Calculations on a dilute Mg impurity in PdCr3N (No. 115) with DFT (r2SCAN) (remark: it replaces Cr; with a chemical potential of 0.0 eV for the replaced atom) yield a solution energy relative to the elemental solute of -0.31 eV. Calculations on carlfriesite (CaTe3O8) with DFT (r2SCAN) yield an E_hull of 0.0 meV/atom, a cohesive energy per atom of 4.17 eV/atom, a D_calc of 5.65 g/cm3 and a ΔHf (incl. SOC) of -1.522 eV/atom. In the lab, CaTe3O8 (C2/c) shows a density of 5.699 g/cm³ (carlfriesite, calculated from cell, X-ray). With r²SCAN+rVV10, we obtain for the Bi2Ge2S5 (0001) surface (No. 164) (S termination above Bi, from the bulk band edges) an electron affinity of 5.03 eV. With DFT (r2SCAN), we obtain for a random alloy of Ni3Si0.75Ga0.25 (Pm-3m) an atomic volume of 10.6 A^3/atom. With hybrid DFT (HSE06), we obtain for the (31-1) surface of Pb2(SO4)F2 (C2/c) (ending in PbO3F over S, from the bulk band edges) an ionization potential of 6.91 eV. Calculations on Li vacancy in Rb2Li2SiO4 (P-1) (site 2i at 0.43 0.19 0.44) with r²SCAN with HSE06 band edges (remark: further charges may be stable) yield a FWHM at 300 K of the luminescence from electron capture by a centre of charge 0 of 0.76 eV. With DFT (r2SCAN), we obtain for a neutral Fe vacancy in Fe4LaP12 (No. 204) (Fe-rich limit) a formation energy of the unrelaxed defect of 3.51 eV and a net magnetic moment change Δμ of 0.0 Bohr magnetons. Calculations on the Ga3Ti2 (110) surface (No. 83) (Ga termination above TiGa) with DFT (r2SCAN) yield a work function φ of 4.39 eV. With r²SCAN with HSE06 band edges, we obtain for Cl on O's site in In2Ti2O7 (C2/m) (site 8j at 0.23 0.17 0.21, in the growth that favours it most) (remark: further charges may be stable) a formation energy in the +1 charge state with the Fermi level at the valence band maximum of -1.76 eV, a formation energy in the 0 charge state with the Fermi level at the valence band maximum of 2.02 eV and a formation energy in the -1 charge state with the Fermi level at the valence band maximum of 7.24 eV. With r²SCAN with HSE06 band edges, we obtain for an In vacancy in chalcopyrite In0.5Ga0.5P a luminescence band width at 300 K for capture of a hole by the defect with charge -3 of 0.22 eV. Calculations on PtCu2Cl6 (No. 148) with hybrid DFT (HSE06) yield a calculated energy band gap of an isolated layer of 2.07 eV. With r²SCAN with HSE06 band edges, we obtain for O vacancy in Nb2O5 (P1) (site 1a at 0.86 0.31 0.41) (remark: further charges may be stable) a luminescence band width at 300 K for capture of a hole by the defect with charge +1 of 0.66 eV.